formula  case  functional  remark  shortest Zr-O bond distance [Å]  maximum Zr–O bond length [Å]  distance from surface Zr to the bonded Cl atom of the adsorbate [Å]
bare m-ZrO₂(1̄11) surface  surface Zr atom (bonded to 6 O, and to Cl of the adsorbate; 1.3 Å below the adsorbate-free surface's top heavy atom; one of 4 alike) beside reacted SiMeCl3 (split into CH3Cl2Si (on O and Zr) and Cl (on Zr)), coverage 0.75 per nm²  r²SCAN+rVV10  other products may be lower  2.06  2.21  2.64